Computed values

[PBE+D3(BJ)] hexagonal Mo1 S4 W1 (P-6m2): lattice parameter along the a axis = 3.152 Å, cell parameter along the c axis = 12.12 Å
[DFT-PBE] monoclinic Ge1 Mn2 Si1 (P21): lattice parameter along the a axis = 4.610 Å, lattice parameter b = 4.608 Å, cell parameter along the c axis = 4.614 Å, calculated density = 7.137 g cm⁻³, average distance from each atom to its closest neighbor = 2.327 Å, lattice angle β of the conventional cell = 90.77 degrees